DFT (r2SCAN) run on orthorhombic ReGaSi in Fdd2, orthorhombic finished: energy of formation = -0.19 eV/atom
DFT (r2SCAN) run on tetragonal LaYRu₄Si₄ in P4/nmm, tetragonal finished: energy of formation = -0.95 eV/atom